With PET-OMat-S (machine-learned potential), we obtain for Mg2CuGaSe4 (I-42m, #121) (uniaxial [110] strain of +2.4%, laterally clamped) an energy relative to the unstrained structure of 3.673 meV atom⁻¹ and a uniaxial stress σ (positive in tension) of 1.927 GPa.
Calculations on Sn2S2SeTe (P3m1, #156) with rVV10 yield a lowest q = 0 optical phonon frequency ν_opt (minus sign if imaginary) of 24.17 cm^-1.
Calculations on Ta2AlCo5 (C222, #21) with PBEsol+SOC yield a net spin moment of 0.2 μB/atom.
With PBEsol, we obtain for TiRh2In (P4/mmm, #123) (remark: doubtful) a (ρλ)_c of 53.90 10⁻¹⁶ Ω m².
With optB88-vdW, we obtain for PNO2Br6 (C2/m, #12) a lowest q = 0 optical phonon frequency ν_opt (minus sign if imaginary) of -625.6 cm^-1.
Calculations on Ru2Cu (I4/mmm) with r²SCAN yield an atomic volume of 13 Å³/atom.
Calculations on Pb2SnMgSe4 (Pm) with r²SCAN yield a ΔHf of -0.7 eV per atom.
With HSE06, we obtain for YSbV2O8 (P2, #3) (remark: without LO-TO splitting) a top zone-centre optical mode of 985 cm^-1.
Calculations on GeSi6C (P3m1, #156) with PBEsol yield a lowest q = 0 optical phonon frequency ν_opt (minus sign if imaginary) of 62.66 cm^-1.
Calculations on Cd2LaS3 (P-3m1) with HSE06 yield a mean density of states in a window of roughly ±0.2 eV centred on EF of 0.345 states/eV per atom, a G_VRH of 24.83 GPa, a Hill-averaged Young's modulus of 64.96 GPa, an elastic constant C11 of 79.92 GPa, an elastic constant C12 of 37.32 GPa and an elastic constant C13 of 42.22 GPa.
With HSE06, we obtain for sodium gallate (I-42d, #122) ((100) in-plane biaxial strain of -3%) a calculated smallest valence-to-conduction band gap at the same k-point of 4.586 eV.
Calculations on PtMnTe4 (P2/m, #10) with PBEsol (remark: not the ground state) yield a net spin moment of 0.5 μB/atom.
With r²SCAN, we obtain for Tb2O2S (P-3m1) a net spin moment of 2.4 μB/atom.
With r²SCAN, we obtain for Ta2W2Ru (C2/m, #12) a ΔHf of -0.1 eV per atom.
With PBEsol, we obtain for Sc3Ir2Ag (Cmmm, #65) (using the Sc3Ir2Cu cell parameters) a mean density of states in a window of roughly ±0.2 eV centred on EF of 0.520 states/eV per atom, a Drude plasma energy ħω_p averaged over directions of 5.089 eV and a ρ × λ (directional average) of 11.07 10⁻¹⁶ Ω m².
With PET-OMAD-S (machine-learned potential), we obtain for SrCuSn (P63/mmc) an elastic constant C44 of 22.55 GPa, a polycrystalline Poisson's ratio ν (Hill average) of 0.346, a speed of sound (longitudinal, polycrystalline) of 3.282 km/s, a polycrystalline transverse sound velocity of 1.591 km/s and a Debye temperature from elastic wave velocities of 179.0 K.